Relaxed structures from a DFT study of atomic H adsorbed on Al-terminated RuAl(100) precovered with 2.5 (EtCp) per nm²

They can include metastable forms and reference structures, such as a clean host or a free molecule. Learned potentials proposed many of the starting structures, and made any amorphous part.

A slab (Al72C28H37Ru54), relaxed in rev-vdW-DF2 with the first 72 atoms held:
191
Lattice="12.6974 0 0 0 12.6974 0 0 0 27.5" pbc="T T F"
Al 0 0 6
Al 4.233 0 6
Al 8.465 0 6
Al 2.116 2.116 6
Al 6.349 2.116 6
Al 10.581 2.116 6
Al 0 4.233 6
Al 4.233 4.233 6
Al 8.465 4.233 6
Al 2.116 6.349 6
Al 6.349 6.349 6
Al 10.581 6.349 6
Al 0 8.465 6
Al 4.233 8.465 6
Al 8.465 8.465 6
Al 2.116 10.581 6
Al 6.349 10.581 6
Al 10.581 10.581 6
Ru 2.116 0 7.496
Ru 6.349 0 7.496
Ru 10.581 0 7.496
Ru 0 2.116 7.496
Ru 4.233 2.116 7.496
Ru 8.465 2.116 7.496
Ru 2.116 4.233 7.496
Ru 6.349 4.233 7.496
Ru 10.581 4.233 7.496
Ru 0 6.349 7.496
Ru 4.233 6.349 7.496
Ru 8.465 6.349 7.496
Ru 2.116 8.465 7.496
Ru 6.349 8.465 7.496
Ru 10.581 8.465 7.496
Ru 0 10.581 7.496
Ru 4.233 10.581 7.496
Ru 8.465 10.581 7.496
Al 0 0 8.993
Al 4.233 0 8.993
Al 8.465 0 8.993
Al 2.116 2.116 8.993
Al 6.349 2.116 8.993
Al 10.581 2.116 8.993
Al 0 4.233 8.993
Al 4.233 4.233 8.993
Al 8.465 4.233 8.993
Al 2.116 6.349 8.993
Al 6.349 6.349 8.993
Al 10.581 6.349 8.993
Al 0 8.465 8.993
Al 4.233 8.465 8.993
Al 8.465 8.465 8.993
Al 2.116 10.581 8.993
Al 6.349 10.581 8.993
Al 10.581 10.581 8.993
Ru 2.116 0 10.489
Ru 6.349 0 10.489
Ru 10.581 0 10.489
Ru 0 2.116 10.489
Ru 4.233 2.116 10.489
Ru 8.465 2.116 10.489
Ru 2.116 4.233 10.489
Ru 6.349 4.233 10.489
Ru 10.581 4.233 10.489
Ru 0 6.349 10.489
Ru 4.233 6.349 10.489
Ru 8.465 6.349 10.489
Ru 2.116 8.465 10.489
Ru 6.349 8.465 10.489
Ru 10.581 8.465 10.489
Ru 0 10.581 10.489
Ru 4.233 10.581 10.489
Ru 8.465 10.581 10.489
Al 12.669 0.017 11.971
Al 2.1 2.136 11.978
Al 6.339 2.118 11.965
Al 10.601 2.116 11.969
Al 0.003 4.214 11.967
Al 4.239 4.237 11.967
Al 8.467 4.247 11.97
Al 6.353 6.326 11.98
Al 10.562 6.349 11.96
Al 2.132 6.352 11.971
Al 8.488 8.45 11.968
Al 0.011 8.481 11.965
Al 4.215 8.475 11.982
Al 2.126 10.556 11.977
Al 6.338 10.599 11.974
Al 10.581 10.587 11.965
Al 4.248 12.683 11.977
Al 8.458 12.682 11.965
Ru 2.096 0.007 13.406
Ru 0.014 6.337 13.445
Ru 6.366 8.453 13.41
Ru 10.589 0.02 13.533
Ru 4.221 2.102 13.5
Ru 8.469 2.127 13.452
Ru 2.101 4.21 13.525
Ru 10.594 4.227 13.506
Ru 4.228 6.364 13.522
Ru 10.573 8.463 13.522
Ru 0.016 10.601 13.532
Ru 8.448 10.563 13.532
Ru 12.688 2.146 13.588
Ru 6.377 4.261 13.552
Ru 8.456 6.323 13.575
Ru 2.141 8.479 13.563
Ru 4.232 10.58 13.563
Ru 6.323 12.672 13.553
Al 4.233 4.23 14.737
Al 8.45 0.032 14.759
Al 6.366 2.109 14.759
Al 2.085 6.345 14.842
Al 10.621 6.336 14.767
Al 0.009 8.431 14.757
Al 10.58 10.589 14.752
Al 0.031 0.032 14.879
Al 10.527 2.14 14.879
Al 8.493 4.165 14.927
Al 0.016 4.3 14.931
Al 8.432 8.436 14.876
Al 4.17 0.037 14.973
Al 2.122 2.055 14.972
Al 6.325 6.41 14.988
Al 4.291 8.431 14.984
Al 6.361 10.514 14.954
Al 2.103 10.641 14.954
H 4.234 10.582 15.217
C 5.211 8.496 16.823
C 3.25 12.674 16.81
C 2.248 1.186 16.872
C 6.211 7.285 16.883
C 6.123 9.757 16.917
C 2.345 11.41 16.913
H 3.016 4.04 17.062
C 0.942 0.564 17.225
C 9.906 2.654 17.163
C 8.816 3.618 17.188
H 6.008 4.273 17.207
C 0.223 4.802 17.195
C 7.521 7.902 17.225
H 12.478 10.152 17.179
H 8.647 11.046 17.202
H 10.957 2.918 17.281
C 1.477 5.518 17.338
C 7.446 9.278 17.33
C 1.024 11.887 17.334
C 9.349 1.385 17.434
H 8.952 4.675 17.435
H 10.811 5.545 17.432
C 11.873 5.775 17.351
H 9.911 0.454 17.513
H 0.06 1.131 17.545
C 7.628 2.903 17.537
H 0.132 3.753 17.495
C 1.171 6.888 17.452
C 12.451 7.045 17.463
H 8.404 7.33 17.535
H 2.758 10.58 17.511
H 5.719 10.593 17.511
C 7.952 1.533 17.617
H 2.549 1.952 17.606
H 5.913 6.516 17.616
H 1.905 7.681 17.61
H 11.907 7.98 17.601
H 3.955 0.017 17.664
C 2.773 4.879 17.744
H 3.597 5.61 17.664
H 4.515 8.463 17.684
H 7.247 0.733 17.849
H 9.497 9.63 17.852
C 8.53 10.167 17.865
C 12.641 10.998 17.875
H 11.687 11.554 17.92
H 5.547 2.772 18.033
C 6.34 3.539 17.964
C 2.69 4.334 19.18
H 1.205 9.843 19.24
H 1.846 3.637 19.284
C 6.505 4.252 19.317
H 7.293 5.018 19.258
C 0.285 10.445 19.266
C 8.227 10.653 19.291
H 7.279 11.21 19.327
H 3.607 3.793 19.453
H 5.576 4.753 19.622
H 12.171 9.803 19.64
H 9.025 11.318 19.654
H 2.54 5.153 19.898
H 8.143 9.803 19.984
H 0.436 11.263 19.985
H 6.79 3.537 20.103

A slab (Al72C28H37Ru54), relaxed in rev-vdW-DF2 with the first 72 atoms held:
191
Lattice="12.6974 0 0 0 12.6974 0 0 0 27.5" pbc="T T F"
Al 0 0 6
Al 4.233 0 6
Al 8.465 0 6
Al 2.116 2.116 6
Al 6.349 2.116 6
Al 10.581 2.116 6
Al 0 4.233 6
Al 4.233 4.233 6
Al 8.465 4.233 6
Al 2.116 6.349 6
Al 6.349 6.349 6
Al 10.581 6.349 6
Al 0 8.465 6
Al 4.233 8.465 6
Al 8.465 8.465 6
Al 2.116 10.581 6
Al 6.349 10.581 6
Al 10.581 10.581 6
Ru 2.116 0 7.496
Ru 6.349 0 7.496
Ru 10.581 0 7.496
Ru 0 2.116 7.496
Ru 4.233 2.116 7.496
Ru 8.465 2.116 7.496
Ru 2.116 4.233 7.496
Ru 6.349 4.233 7.496
Ru 10.581 4.233 7.496
Ru 0 6.349 7.496
Ru 4.233 6.349 7.496
Ru 8.465 6.349 7.496
Ru 2.116 8.465 7.496
Ru 6.349 8.465 7.496
Ru 10.581 8.465 7.496
Ru 0 10.581 7.496
Ru 4.233 10.581 7.496
Ru 8.465 10.581 7.496
Al 0 0 8.993
Al 4.233 0 8.993
Al 8.465 0 8.993
Al 2.116 2.116 8.993
Al 6.349 2.116 8.993
Al 10.581 2.116 8.993
Al 0 4.233 8.993
Al 4.233 4.233 8.993
Al 8.465 4.233 8.993
Al 2.116 6.349 8.993
Al 6.349 6.349 8.993
Al 10.581 6.349 8.993
Al 0 8.465 8.993
Al 4.233 8.465 8.993
Al 8.465 8.465 8.993
Al 2.116 10.581 8.993
Al 6.349 10.581 8.993
Al 10.581 10.581 8.993
Ru 2.116 0 10.489
Ru 6.349 0 10.489
Ru 10.581 0 10.489
Ru 0 2.116 10.489
Ru 4.233 2.116 10.489
Ru 8.465 2.116 10.489
Ru 2.116 4.233 10.489
Ru 6.349 4.233 10.489
Ru 10.581 4.233 10.489
Ru 0 6.349 10.489
Ru 4.233 6.349 10.489
Ru 8.465 6.349 10.489
Ru 2.116 8.465 10.489
Ru 6.349 8.465 10.489
Ru 10.581 8.465 10.489
Ru 0 10.581 10.489
Ru 4.233 10.581 10.489
Ru 8.465 10.581 10.489
Al 12.674 0.015 11.968
Al 2.112 2.139 11.98
Al 6.333 2.114 11.97
Al 10.601 2.116 11.96
Al 4.228 4.229 11.968
Al 12.696 4.217 11.97
Al 8.463 4.251 11.967
Al 2.128 6.348 11.965
Al 6.364 6.328 11.979
Al 10.562 6.349 11.968
Al 8.492 8.448 11.972
Al 0.007 8.48 11.965
Al 4.217 8.479 11.977
Al 2.127 10.562 11.975
Al 6.339 10.605 11.977
Al 10.581 10.576 11.964
Al 4.25 12.687 11.982
Al 8.455 12.681 11.964
Ru 2.099 0.011 13.41
Ru 8.454 2.128 13.443
Ru 12.696 6.337 13.449
Ru 6.37 8.457 13.407
Ru 10.59 0.003 13.522
Ru 4.237 2.101 13.521
Ru 10.572 4.237 13.506
Ru 6.366 4.255 13.528
Ru 4.243 6.363 13.503
Ru 10.574 8.447 13.533
Ru 0.018 10.6 13.531
Ru 8.449 10.561 13.532
Ru 0.008 2.143 13.576
Ru 2.09 4.205 13.55
Ru 8.474 6.319 13.589
Ru 2.143 8.489 13.554
Ru 4.234 10.582 13.563
Ru 6.325 12.683 13.562
Al 4.233 4.234 14.738
Al 8.457 0.034 14.755
Al 6.382 2.119 14.834
Al 10.54 2.129 14.774
Al 2.097 6.355 14.766
Al 0.015 8.433 14.757
Al 10.582 10.575 14.752
Al 0.033 0.03 14.877
Al 8.454 4.165 14.933
Al 12.674 4.299 14.93
Al 10.639 6.327 14.868
Al 8.435 8.433 14.88
Al 4.174 0.034 14.983
Al 2.139 2.055 14.986
Al 6.341 6.409 14.974
Al 4.295 8.429 14.975
Al 6.363 10.521 14.955
Al 2.104 10.648 14.954
H 4.233 10.58 15.217
C 5.216 8.489 16.812
C 3.253 12.666 16.822
C 2.253 1.181 16.88
C 6.218 7.28 16.874
C 6.122 9.753 16.914
C 2.342 11.405 16.916
H 5.498 4.404 17.077
C 0.943 0.562 17.223
C 8.297 3.664 17.192
H 2.522 4.176 17.186
C 12.408 4.827 17.185
C 11.318 5.79 17.18
C 7.524 7.901 17.224
H 12.512 10.12 17.198
H 8.685 11.012 17.178
C 9.353 2.696 17.333
H 10.266 5.527 17.286
C 7.444 9.276 17.334
C 1.019 11.884 17.33
C 7.05 2.941 17.357
H 10.414 2.933 17.41
H 12.279 3.773 17.446
C 11.874 7.06 17.436
H 0.06 1.133 17.534
C 8.782 1.423 17.458
C 7.364 1.573 17.467
H 8.388 4.711 17.496
C 0.904 5.548 17.519
H 8.407 7.334 17.543
H 11.31 7.989 17.522
H 2.748 10.57 17.512
H 5.709 10.583 17.512
H 9.333 0.491 17.59
H 6.636 0.776 17.631
H 2.552 1.947 17.616
H 5.917 6.513 17.608
C 0.578 6.915 17.602
H 3.95 0.004 17.682
H 4.935 2.838 17.705
H 4.512 8.449 17.666
C 5.754 3.576 17.768
H 1.284 7.717 17.828
C 2.195 4.913 17.943
H 9.48 9.608 17.912
C 8.525 10.164 17.872
C 12.633 10.996 17.865
H 11.667 11.534 17.855
H 2.988 5.679 18.005
H 1.246 3.441 19.249
C 5.849 4.14 19.196
H 7.269 11.315 19.246
C 2.037 4.204 19.299
H 6.685 4.849 19.281
H 1.183 9.942 19.32
C 0.239 10.504 19.288
C 8.189 10.713 19.267
H 4.929 4.673 19.475
H 2.967 3.699 19.597
H 9.003 11.353 19.64
H 12.135 9.842 19.65
H 6.017 3.332 19.923
H 8.04 9.892 19.984
H 0.328 11.352 19.983
H 1.763 4.922 20.085

A slab (Al72C28H37Ru54), relaxed in rev-vdW-DF2 with the first 72 atoms held:
191
Lattice="12.6974 0 0 0 12.6974 0 0 0 27.5" pbc="T T F"
Al 0 0 6
Al 4.233 0 6
Al 8.465 0 6
Al 2.116 2.116 6
Al 6.349 2.116 6
Al 10.581 2.116 6
Al 0 4.233 6
Al 4.233 4.233 6
Al 8.465 4.233 6
Al 2.116 6.349 6
Al 6.349 6.349 6
Al 10.581 6.349 6
Al 0 8.465 6
Al 4.233 8.465 6
Al 8.465 8.465 6
Al 2.116 10.581 6
Al 6.349 10.581 6
Al 10.581 10.581 6
Ru 2.116 0 7.496
Ru 6.349 0 7.496
Ru 10.581 0 7.496
Ru 0 2.116 7.496
Ru 4.233 2.116 7.496
Ru 8.465 2.116 7.496
Ru 2.116 4.233 7.496
Ru 6.349 4.233 7.496
Ru 10.581 4.233 7.496
Ru 0 6.349 7.496
Ru 4.233 6.349 7.496
Ru 8.465 6.349 7.496
Ru 2.116 8.465 7.496
Ru 6.349 8.465 7.496
Ru 10.581 8.465 7.496
Ru 0 10.581 7.496
Ru 4.233 10.581 7.496
Ru 8.465 10.581 7.496
Al 0 0 8.993
Al 4.233 0 8.993
Al 8.465 0 8.993
Al 2.116 2.116 8.993
Al 6.349 2.116 8.993
Al 10.581 2.116 8.993
Al 0 4.233 8.993
Al 4.233 4.233 8.993
Al 8.465 4.233 8.993
Al 2.116 6.349 8.993
Al 6.349 6.349 8.993
Al 10.581 6.349 8.993
Al 0 8.465 8.993
Al 4.233 8.465 8.993
Al 8.465 8.465 8.993
Al 2.116 10.581 8.993
Al 6.349 10.581 8.993
Al 10.581 10.581 8.993
Ru 2.116 0 10.489
Ru 6.349 0 10.489
Ru 10.581 0 10.489
Ru 0 2.116 10.489
Ru 4.233 2.116 10.489
Ru 8.465 2.116 10.489
Ru 2.116 4.233 10.489
Ru 6.349 4.233 10.489
Ru 10.581 4.233 10.489
Ru 0 6.349 10.489
Ru 4.233 6.349 10.489
Ru 8.465 6.349 10.489
Ru 2.116 8.465 10.489
Ru 6.349 8.465 10.489
Ru 10.581 8.465 10.489
Ru 0 10.581 10.489
Ru 4.233 10.581 10.489
Ru 8.465 10.581 10.489
Al 8.462 0.002 11.971
Al 12.694 0.028 11.963
Al 2.102 2.12 11.958
Al 6.367 2.116 11.967
Al 10.585 2.1 11.964
Al 0.016 4.233 11.967
Al 4.239 4.249 11.959
Al 8.452 4.231 11.962
Al 6.35 6.321 11.963
Al 2.112 6.35 11.971
Al 10.59 6.364 11.966
Al 12.688 8.443 11.986
Al 4.208 8.491 11.979
Al 8.492 8.468 11.971
Al 2.154 10.579 11.986
Al 6.326 10.602 11.996
Al 10.554 10.567 11.966
Al 4.236 12.669 11.979
Ru 4.237 2.117 13.434
Ru 10.584 4.24 13.438
Ru 6.354 8.447 13.406
Ru 12.678 10.592 13.393
Ru 8.455 2.131 13.54
Ru 2.107 4.224 13.539
Ru 4.263 6.356 13.516
Ru 8.463 6.369 13.488
Ru 2.109 8.487 13.525
Ru 8.469 10.551 13.511
Ru 2.099 12.693 13.496
Ru 10.607 12.682 13.528
Ru 0.027 2.086 13.567
Ru 6.385 4.262 13.573
Ru 12.677 6.375 13.555
Ru 10.568 8.434 13.57
Ru 6.334 12.681 13.555
Ru 4.217 10.614 13.679
Al 2.125 6.372 14.746
Al 8.474 12.675 14.741
Al 2.181 2.09 14.837
Al 6.306 2.126 14.797
Al 10.588 2.147 14.762
Al 4.245 4.208 14.754
Al 12.65 4.228 14.786
Al 4.203 0.121 14.924
Al 8.545 4.274 14.861
Al 10.552 6.288 14.913
Al 4.267 8.434 14.86
Al 10.605 10.551 14.86
Al 6.391 6.4 14.971
Al 8.426 8.449 15.002
Al 0.002 8.537 14.969
Al 6.414 10.493 14.962
Al 1.991 10.595 14.977
Al 0.015 12.64 14.982
H 4.169 10.676 15.336
C 7.469 8.431 16.838
C 1.095 10.613 16.832
C 6.551 7.17 16.933
C 0.122 9.377 16.87
C 6.463 9.643 16.859
C 0.146 11.856 16.929
H 10.234 0.337 17.145
H 6.848 12.535 17.147
C 4.039 0.524 17.167
C 2.966 1.501 17.207
C 9.24 4.692 17.167
C 10.274 5.71 17.201
H 4 5.899 17.169
H 0.376 6.479 17.153
C 5.146 9.03 17.187
C 11.494 9.952 17.212
H 1.905 1.25 17.257
H 8.173 4.897 17.28
C 5.216 7.657 17.305
C 11.517 11.327 17.301
C 3.532 2.763 17.438
C 9.862 3.445 17.399
H 10.068 6.762 17.427
H 3.882 12.168 17.427
C 5.254 1.237 17.478
H 9.346 2.488 17.48
H 2.979 3.698 17.538
C 11.508 5.049 17.5
H 10.618 9.352 17.489
H 4.255 9.6 17.478
C 4.94 2.604 17.572
C 11.251 3.66 17.561
H 6.924 6.373 17.595
H 0.441 8.604 17.59
H 6.749 10.412 17.596
H 0.495 12.641 17.619
H 8.141 8.48 17.718
H 1.782 10.585 17.701
H 7.355 1.389 17.838
H 11.998 2.893 17.775
H 5.654 3.398 17.799
C 4.121 6.777 17.834
H 3.16 7.324 17.814
H 9.458 11.595 17.836
C 10.398 12.178 17.827
C 6.562 0.62 17.873
H 0.912 4.954 17.875
C 0.102 5.706 17.892
C 10.689 0.018 19.237
H 11.603 0.628 19.249
C 6.507 0.007 19.281
H 5.344 5.708 19.302
C 0.028 6.345 19.287
C 4.409 6.286 19.261
H 11.952 7.127 19.318
H 5.737 11.92 19.337
H 7.473 12.251 19.549
H 9.86 0.648 19.593
H 3.595 5.638 19.62
H 0.989 6.81 19.556
H 10.825 11.889 19.95
H 6.264 0.774 20.032
H 4.507 7.135 19.953
H 12.478 5.594 20.051

A slab (Al72C28H37Ru54), relaxed in rev-vdW-DF2 with the first 72 atoms held:
191
Lattice="12.6974 0 0 0 12.6974 0 0 0 27.5" pbc="T T F"
Al 0 0 6
Al 4.233 0 6
Al 8.465 0 6
Al 2.116 2.116 6
Al 6.349 2.116 6
Al 10.581 2.116 6
Al 0 4.233 6
Al 4.233 4.233 6
Al 8.465 4.233 6
Al 2.116 6.349 6
Al 6.349 6.349 6
Al 10.581 6.349 6
Al 0 8.465 6
Al 4.233 8.465 6
Al 8.465 8.465 6
Al 2.116 10.581 6
Al 6.349 10.581 6
Al 10.581 10.581 6
Ru 2.116 0 7.496
Ru 6.349 0 7.496
Ru 10.581 0 7.496
Ru 0 2.116 7.496
Ru 4.233 2.116 7.496
Ru 8.465 2.116 7.496
Ru 2.116 4.233 7.496
Ru 6.349 4.233 7.496
Ru 10.581 4.233 7.496
Ru 0 6.349 7.496
Ru 4.233 6.349 7.496
Ru 8.465 6.349 7.496
Ru 2.116 8.465 7.496
Ru 6.349 8.465 7.496
Ru 10.581 8.465 7.496
Ru 0 10.581 7.496
Ru 4.233 10.581 7.496
Ru 8.465 10.581 7.496
Al 0 0 8.993
Al 4.233 0 8.993
Al 8.465 0 8.993
Al 2.116 2.116 8.993
Al 6.349 2.116 8.993
Al 10.581 2.116 8.993
Al 0 4.233 8.993
Al 4.233 4.233 8.993
Al 8.465 4.233 8.993
Al 2.116 6.349 8.993
Al 6.349 6.349 8.993
Al 10.581 6.349 8.993
Al 0 8.465 8.993
Al 4.233 8.465 8.993
Al 8.465 8.465 8.993
Al 2.116 10.581 8.993
Al 6.349 10.581 8.993
Al 10.581 10.581 8.993
Ru 2.116 0 10.489
Ru 6.349 0 10.489
Ru 10.581 0 10.489
Ru 0 2.116 10.489
Ru 4.233 2.116 10.489
Ru 8.465 2.116 10.489
Ru 2.116 4.233 10.489
Ru 6.349 4.233 10.489
Ru 10.581 4.233 10.489
Ru 0 6.349 10.489
Ru 4.233 6.349 10.489
Ru 8.465 6.349 10.489
Ru 2.116 8.465 10.489
Ru 6.349 8.465 10.489
Ru 10.581 8.465 10.489
Ru 0 10.581 10.489
Ru 4.233 10.581 10.489
Ru 8.465 10.581 10.489
Al 8.48 0.002 11.965
Al 2.125 2.109 11.966
Al 6.36 2.134 11.961
Al 10.569 2.117 11.966
Al 0.004 4.244 11.962
Al 4.234 4.232 11.964
Al 8.463 4.21 11.964
Al 2.104 6.325 11.976
Al 6.329 6.365 11.972
Al 10.604 6.351 11.973
Al 4.26 8.478 11.986
Al 8.451 8.482 11.981
Al 12.671 8.457 11.968
Al 2.126 10.605 11.978
Al 6.337 10.566 11.974
Al 10.579 10.583 11.967
Al 0.013 12.683 11.968
Al 4.215 12.682 11.973
Ru 8.464 6.343 13.408
Ru 2.099 8.454 13.404
Ru 6.349 0.005 13.452
Ru 10.585 0.02 13.524
Ru 4.235 2.11 13.515
Ru 12.685 2.112 13.457
Ru 6.379 4.249 13.53
Ru 10.568 4.245 13.493
Ru 2.106 4.255 13.542
Ru 4.229 6.366 13.502
Ru 10.572 8.438 13.513
Ru 0.016 10.578 13.529
Ru 8.454 10.552 13.541
Ru 8.5 2.152 13.568
Ru 12.682 6.336 13.557
Ru 6.345 8.484 13.578
Ru 4.217 10.566 13.576
Ru 2.139 12.667 13.591
Al 4.246 4.252 14.745
Al 10.586 10.565 14.741
Al 0.006 0.043 14.819
Al 8.442 0.009 14.753
Al 2.088 2.116 14.751
Al 6.368 2.095 14.772
Al 12.668 4.189 14.816
Al 4.305 0.024 14.903
Al 10.636 2.152 14.932
Al 6.376 6.372 14.864
Al 0.01 8.443 14.852
Al 6.367 10.648 14.889
Al 8.497 4.305 14.977
Al 10.537 6.341 14.997
Al 2.122 6.399 14.957
Al 4.178 8.411 14.988
Al 8.48 8.384 14.975
Al 2.078 10.491 14.981
H 4.175 10.52 15.224
C 9.611 6.332 16.844
C 3.231 8.451 16.823
C 8.684 5.083 16.939
C 2.288 7.2 16.877
C 8.625 7.55 16.883
C 2.254 9.674 16.907
C 10.997 2.198 17.123
C 4.778 12.334 17.091
H 6.14 3.826 17.209
C 7.308 6.96 17.23
H 8.623 10.567 17.201
H 12.34 10.809 17.177
C 5.813 11.31 17.192
C 11.692 0.954 17.333
H 2.607 3.12 17.27
C 7.356 5.584 17.325
C 0.966 7.733 17.25
C 0.935 9.109 17.291
H 3.719 12.123 17.264
C 5.4 0.876 17.424
H 9.936 2.324 17.361
C 11.98 3.24 17.354
H 5.591 10.249 17.35
H 11.218 12.671 17.355
H 4.884 1.834 17.499
H 11.748 4.304 17.451
H 2.645 6.395 17.543
H 0.107 7.108 17.524
H 6.427 7.548 17.513
C 0.344 1.227 17.582
C 0.525 2.649 17.615
H 9.063 4.271 17.579
H 8.938 8.341 17.585
H 2.592 10.458 17.607
C 7.019 11.95 17.58
C 6.764 0.646 17.665
H 10.3 6.369 17.71
H 3.911 8.448 17.698
H 1.118 0.485 17.782
H 5.299 5.254 17.846
H 11.562 9.344 17.807
C 12.498 9.932 17.831
H 7.506 1.402 17.928
H 1.639 4.447 17.9
C 6.261 4.71 17.864
C 1.795 3.359 17.989
C 8.301 11.281 17.982
H 9.097 12.043 18.06
H 7.512 3.682 19.338
C 6.561 4.234 19.294
H 7.422 9.739 19.257
C 0.065 10.419 19.264
C 8.177 10.537 19.32
H 0.984 11.021 19.318
C 2.28 3.009 19.401
H 2.505 1.936 19.491
H 3.195 3.569 19.649
H 9.135 10.075 19.601
H 11.931 11.045 19.623
H 5.767 3.566 19.659
H 0.179 9.567 19.95
H 6.638 5.089 19.982
H 1.512 3.255 20.149
H 7.876 11.225 20.124

A slab (Al72C28H37Ru54), relaxed in rev-vdW-DF2 with the first 72 atoms held:
191
Lattice="12.6974 0 0 0 12.6974 0 0 0 27.5" pbc="T T F"
Al 0 0 6
Al 4.233 0 6
Al 8.465 0 6
Al 2.116 2.116 6
Al 6.349 2.116 6
Al 10.581 2.116 6
Al 0 4.233 6
Al 4.233 4.233 6
Al 8.465 4.233 6
Al 2.116 6.349 6
Al 6.349 6.349 6
Al 10.581 6.349 6
Al 0 8.465 6
Al 4.233 8.465 6
Al 8.465 8.465 6
Al 2.116 10.581 6
Al 6.349 10.581 6
Al 10.581 10.581 6
Ru 2.116 0 7.496
Ru 6.349 0 7.496
Ru 10.581 0 7.496
Ru 0 2.116 7.496
Ru 4.233 2.116 7.496
Ru 8.465 2.116 7.496
Ru 2.116 4.233 7.496
Ru 6.349 4.233 7.496
Ru 10.581 4.233 7.496
Ru 0 6.349 7.496
Ru 4.233 6.349 7.496
Ru 8.465 6.349 7.496
Ru 2.116 8.465 7.496
Ru 6.349 8.465 7.496
Ru 10.581 8.465 7.496
Ru 0 10.581 7.496
Ru 4.233 10.581 7.496
Ru 8.465 10.581 7.496
Al 0 0 8.993
Al 4.233 0 8.993
Al 8.465 0 8.993
Al 2.116 2.116 8.993
Al 6.349 2.116 8.993
Al 10.581 2.116 8.993
Al 0 4.233 8.993
Al 4.233 4.233 8.993
Al 8.465 4.233 8.993
Al 2.116 6.349 8.993
Al 6.349 6.349 8.993
Al 10.581 6.349 8.993
Al 0 8.465 8.993
Al 4.233 8.465 8.993
Al 8.465 8.465 8.993
Al 2.116 10.581 8.993
Al 6.349 10.581 8.993
Al 10.581 10.581 8.993
Ru 2.116 0 10.489
Ru 6.349 0 10.489
Ru 10.581 0 10.489
Ru 0 2.116 10.489
Ru 4.233 2.116 10.489
Ru 8.465 2.116 10.489
Ru 2.116 4.233 10.489
Ru 6.349 4.233 10.489
Ru 10.581 4.233 10.489
Ru 0 6.349 10.489
Ru 4.233 6.349 10.489
Ru 8.465 6.349 10.489
Ru 2.116 8.465 10.489
Ru 6.349 8.465 10.489
Ru 10.581 8.465 10.489
Ru 0 10.581 10.489
Ru 4.233 10.581 10.489
Ru 8.465 10.581 10.489
Al 2.111 2.123 11.968
Al 6.365 2.116 11.963
Al 10.589 2.131 11.956
Al 0.008 4.225 11.959
Al 4.231 4.249 11.96
Al 8.459 4.226 11.957
Al 2.131 6.335 11.966
Al 6.335 6.345 11.963
Al 10.585 6.368 11.966
Al 4.234 8.461 11.963
Al 8.492 8.47 11.988
Al 12.664 8.476 11.985
Al 10.58 10.542 11.983
Al 2.12 10.588 11.961
Al 6.348 10.588 11.962
Al 0.018 12.696 11.963
Al 4.224 12.685 11.969
Al 8.432 12.695 11.965
Ru 10.58 0.02 13.392
Ru 2.08 0.019 13.538
Ru 0.031 2.072 13.53
Ru 4.225 2.111 13.452
Ru 8.482 2.091 13.543
Ru 2.124 4.247 13.532
Ru 10.581 4.178 13.497
Ru 6.347 4.254 13.528
Ru 0.02 6.366 13.509
Ru 8.459 6.362 13.508
Ru 2.107 8.438 13.474
Ru 6.356 8.453 13.49
Ru 8.475 10.587 13.516
Ru 12.685 10.608 13.508
Ru 6.345 12.696 13.548
Ru 4.222 6.337 13.591
Ru 4.232 10.601 13.55
Ru 10.578 8.5 13.728
Al 0.009 4.206 14.724
Al 10.587 6.258 14.708
Al 2.092 10.568 14.741
Al 4.201 0.058 14.84
Al 6.322 2.126 14.766
Al 4.233 4.175 14.802
Al 8.469 4.223 14.752
Al 6.361 6.382 14.85
Al 4.23 8.479 14.761
Al 6.368 10.557 14.776
Al 10.634 2.047 14.937
Al 2.17 2.135 14.916
Al 2.092 6.366 14.933
Al 0.086 8.509 14.902
Al 10.587 10.736 14.948
Al 8.499 12.678 14.874
Al 8.377 8.488 14.957
Al 12.641 12.686 15.036
H 10.626 8.559 15.388
C 10.641 11.558 16.842
C 11.72 0.015 16.895
C 10.853 1.317 16.915
H 11.018 6.542 17.044
C 2.668 2.095 17.129
C 8.273 8.348 17.133
C 9.343 12.24 17.144
C 3.259 0.791 17.309
C 9.511 0.907 17.271
C 3.735 3.038 17.33
H 12.138 5.178 17.262
H 8.273 6.092 17.288
C 1.751 6.717 17.3
C 0.379 7.106 17.318
C 0.328 8.525 17.263
H 9.329 8.575 17.323
H 6.492 12.587 17.302
H 1.624 2.317 17.369
H 3.608 4.119 17.406
C 7.717 7.027 17.354
C 2.532 7.919 17.426
C 1.678 9.011 17.399
H 2.703 12.554 17.374
C 4.636 0.933 17.543
H 11.267 2.17 17.481
C 4.926 2.336 17.539
H 4.593 5.979 17.511
H 3.616 7.952 17.493
H 12.127 9.118 17.455
C 7.221 9.263 17.519
H 1.969 10.06 17.472
H 8.452 11.722 17.492
H 8.708 1.598 17.55
H 2.09 5.713 17.569
C 11.921 6.207 17.604
H 7.314 10.344 17.57
H 10.853 10.767 17.588
H 5.904 2.779 17.74
H 5.119 11.56 17.734
C 6.382 7.14 17.753
C 6.087 8.544 17.852
C 5.588 12.539 17.937
H 6.022 5.055 17.968
H 0.469 11.657 18.107
H 0.614 0.714 18.194
C 5.489 6.003 18.157
H 5.147 8.986 18.181
C 12.575 12.591 18.168
C 11.555 6.181 19.096
H 10.705 5.506 19.274
H 11.279 7.185 19.448
C 5.999 12.619 19.414
C 11.812 12.599 19.501
H 11.253 0.841 19.635
H 6.506 0.874 19.631
C 5.048 6.067 19.624
H 11.089 11.772 19.564
H 12.408 5.833 19.697
H 6.687 11.802 19.676
H 4.468 6.98 19.824
H 4.418 5.202 19.88
H 5.117 12.552 20.068
H 5.921 6.07 20.293
H 12.508 12.5 20.348
